First-principles data

displacement of 2 H₂O from [Hf(OH)₂(H₂O)₆]²⁺(aq) by C₉H₇NO(aq) to form [Hf(C₉H₆NO)(OH)(H₂O)₅]²⁺(aq), ligand, in any protonation state: 8-hydroxyquinolinate by PBE0-D3(BJ)/SMD//B3LYP-D4 with no outer waters (remark: not checked against measurements, and ωB97M-V/SMD's mean absolute error on binding constants is 9.3 log units) => decimal logarithm of the equilibrium constant K at 25 °C 7.7
reaction [WO₂(C₂HO₄)(C₂O₄)(H₂O)]⁻ + C₂H₂O₄ ⇌ [WO(C₂HO₄)(C₂O₄)₂(H₂O)]⁻ + H₂O in aqueous solution, ligand, in any protonation state: oxalate by ωB97M-V/SMD//B3LYP-D4 with no outer waters (remark: not checked against measurements, and ωB97M-V/SMD's mean absolute error on binding constants is 9.3 log units) => decimal logarithm of the equilibrium constant K at 25 °C -3.1, standard Gibbs energy of reaction (ΔrG°) at 25 °C 17.6 kJ/mol
aqueous reaction [As(C₃H₂O₄)(OH)₄]⁻ + C₃H₄O₄ → [As(C₃H₃O₄)₂(OH)₄]⁻, ligand, in any protonation state: malonate by ωB97M-V/SMD//B3LYP-D4 with no outer waters (remark: not checked against measurements, and ωB97M-V/SMD's mean absolute error on binding constants is 9.3 log units) => decimal logarithm of the equilibrium constant K at 25 °C -3.1, standard Gibbs energy of reaction (ΔrG°) at 25 °C 17.8 kJ/mol
aqueous ligand-exchange step [Sb(OH)₆]⁻ + C₄H₆O₆ = [Sb(C₄H₄O₆)(OH)₄]⁻ + 2 H₂O, ligand, in any protonation state: L-tartrate by r²SCAN-D4/SMD//B3LYP-D4 with no outer waters (remark: not checked against measurements, and ωB97M-V/SMD's mean absolute error on binding constants is 9.3 log units) => decimal logarithm of the equilibrium constant K at 25 °C 9.5
the aqueous equilibrium [WO(C6H4O2)(C6H5O2)(OH)] + C6H6O2 ⇌ [WO(C6H4O2)(C6H5O2)2] + H2O, ligand, in any protonation state: catecholate by LC-ωPBE-D3(BJ)/SMD//B3LYP-D4 with no outer waters (remark: not checked against measurements, and ωB97M-V/SMD's mean absolute error on binding constants is 9.3 log units) => decimal logarithm of the equilibrium constant K at 25 °C -1.2
the aqueous equilibrium [TeO(C2H4NO2)(OH)4]⁻ + C2H5NO2 ⇌ [TeO2(C2H4NO2)2(OH)]⁻ + 2 H2O, ligand, in any protonation state: glycinate by ωB97M-V/SMD//B3LYP-D4 with 12 explicit outer waters plus a DLPNO-CCSD(T) correction found without them (remark: not checked against measurements, and ωB97M-V/SMD's mean absolute error on binding constants is 2.5 log units) => decimal logarithm of the equilibrium constant K at 25 °C -5.9
[NbO(H₂PO₄)(OH)₂(H₂O)₂](aq) + H₃PO₄(aq) = [NbO(H₂PO₄)₂(OH)(H₂O)₂](aq) + H₂O, ligand, in any protonation state: phosphate by ωB97M-V/SMD//B3LYP-D4 with 12 explicit outer waters (remark: not checked against measurements, and ωB97M-V/SMD's mean absolute error on binding constants is 2.5 log units) => decimal logarithm of the equilibrium constant K at 25 °C 3.2, standard Gibbs energy of reaction (ΔrG°) at 25 °C -18.4 kJ/mol
reaction of [Zr(C₅H₇O₂)(OH)₃(H₂O)] with C₅H₈O₂ in water to give [Zr(C₅H₇O₂)₂(OH)₂] and 2 H₂O, ligand, in any protonation state: acetylacetonate by LC-ωPBE-D3(BJ)/SMD//B3LYP-D4 with no outer waters (remark: not checked against measurements, and ωB97M-V/SMD's mean absolute error on binding constants is 9.3 log units) => decimal logarithm of the equilibrium constant K at 25 °C 4.3